Computed values

We ran DFT-r2SCAN on GaSi5 (Pm-3n) and found that its density is 2.56 g/cm³, its energy above competing phases is 185 meV/atom, its cohesive energy is 4.18 eV/atom and its states at Fermi level is 0.35 per eV per atom.
When BaSe2S (Cmm2) is calculated with r2SCAN+rVV10, the density is 5.07 g/cm³, the energy above competing phases is 7 meV/atom and the cohesive energy is 3.96 eV/atom.